DFT results

In31PtTe16Se32 in No. 8 was studied in HSE06 hybrid DFT, where its theoretical electronic band gap equals 1.2 eV. Ba3La2C5O15F2 in No. 12 was studied in r2SCAN meta-GGA, where its shear modulus of elasticity equals 33 GPa and its Young's modulus of elasticity equals 87 GPa. Within r2SCAN meta-GGA, RhMo3(100) surface in No. 223 is found to have a surface energy γ of 2.9 J/m2. Within r2SCAN+rVV10, TiCu2Se3 in No. 12 is found to have a shear modulus of elasticity of 31 GPa and a Young's modulus of elasticity of 80 GPa. A neutral missing Ga atom in GaHfCu2 in No. 194 was studied in r2SCAN+rVV10, where its change in total supercell magnetisation on introducing a vacancy equals 0.00 μB. Ga2Al4O9 in P-3c1 was studied in r2SCAN meta-GGA, where its shear modulus of elasticity equals 140 GPa and its Young's modulus of elasticity equals 354 GPa. CuLi2As in No. 194 was studied in optB86b-vdW, where its density equals 4.27 g/cm^3, its E_hull (compound itself excluded from the hull) equals -10 meV/atom and its D(E_F) equals 0.08 per eV per atom. The (001) surface of W2AlSi3 in P4mm was studied in r2SCAN meta-GGA, where its E_ad of O using r²SCAN equals -1.38 eV, its E_ad of C using r²SCAN equals 1.46 eV and its r²SCAN adsorption energy difference ΔE_C* − ΔE_O* equals 2.84 eV. A neutral missing O atom in TiPb3O5 in No. 4 was studied in r2SCAN meta-GGA, where its change in total supercell magnetisation on introducing a vacancy equals 0.00 μB. SnLi2N2 in No. 164 was studied in r2SCAN meta-GGA, where its shear modulus of elasticity equals 98 GPa and its Young's modulus of elasticity equals 234 GPa. Within r2SCAN meta-GGA, ordered TiGe0.5Si1.5(101) surface in No. 20 is found to have an electron work function of 4.3 eV. Within r2SCAN meta-GGA, Pt7Na16GeH16F64 in No. 12 is found to have a total magnetic moment per atom of 0.0 Bohr magnetons per atom.